First-principles data

1. CaIr2Zn4 (space group I4/mmm): DFT-r2SCAN principal component of the electric field gradient at the calcium site 1.12 ×10²¹ V/m², electric field gradient asymmetry η at the calcium nucleus 0.00, absolute value of the nuclear quadrupole coupling constant of calcium 1.10 MHz, maximum calcium nuclear quadrupole resonance (NQR) frequency 0.237 MHz, principal component of the electric field gradient at the zinc site -8.21 ×10²¹ V/m², electric field gradient asymmetry η at the zinc nucleus 0.90
2. double perovskite Tb2NiMnO6: DFT-HSE06 (remark: 4f moments left out) highest Mn on-site moment magnitude within atom-centered spheres 2.70 μB, highest Ni on-site moment magnitude within atom-centered spheres 1.67 μB
3. WRuRhIr (space group Pmmm), 193Ir Mössbauer spectrum: DFT-r2SCAN Ir isomer shift δ (vs. Ir metal) 0.96 mm/s
4. TlGeBr2Cl (space group Cm): r²SCAN+SOC spin splitting of the valence band 2 meV, valence-band linear Rashba/Dresselhaus spin-splitting coefficient 0.22 eV Å, spin splitting of the conduction band 25 meV, spin-splitting coefficient α for conduction electrons 0.76 eV Å
5. RhAuAl2 (space group P4/mmm): DFT-r2SCAN minimum Rh–Al interatomic distance 2.59 Å, minimum Au–Al interatomic distance 2.76 Å
6. ordered Zr0.5Ti1.5As (space group I4mm): DFT-r2SCAN 4p orbital population per As atom (occupied states) 3.8, occupied As 4p band center relative to the Fermi level -4.26 eV
7. CaMg8Ag4 (space group I4/mmm): DFT-r2SCAN 4d orbital population per Ag atom (occupied states) 9.9, occupied Ag 4d band center relative to the Fermi level -5.29 eV
8. NaScVF6 (space group P42nm): r²SCAN+U m_n* parallel to the (001) plane 8.9 m0, electron effective mass m_e* along the c direction 13 m0